Computed values

1. CuInHf$_2$O$_6$ (R3): MACE-MPA-0 (machine-learned potential) softest optical mode frequency at q = 0 (negative if unstable) 82.18 cm-1
2. WRh3 (I4/mmm): HSEsol softest optical mode frequency at q = 0 (negative if unstable) 97.02 cm-1
3. Zr6InSi (P-6m2): PET-OMAD-S (machine-learned potential) softest optical mode frequency at q = 0 (negative if unstable) 78.26 cm-1
4. Li$_2$RuBr$_6$ (R-3): rev-vdW-DF2 softest optical mode frequency at q = 0 (negative if unstable) 59.25 cm-1
5. ZnCd3SeTe3 (R3m): PET-OMAD-S (machine-learned potential) softest optical mode frequency at q = 0 (negative if unstable) 24.48 cm-1
6. C5H10F6N2O4Se2 (P21/c): rVV10 softest optical mode frequency at q = 0 (negative if unstable) 15.12 cm-1
7. Au$_2$NiSn (P4/mmm): r2SCAN meta-GGA softest optical mode frequency at q = 0 (negative if unstable) 13.16 cm-1
8. ScFeNiGe$_2$ (I-4m2): SevenNet-0 (machine-learned potential) softest optical mode frequency at q = 0 (negative if unstable) 79.11 cm-1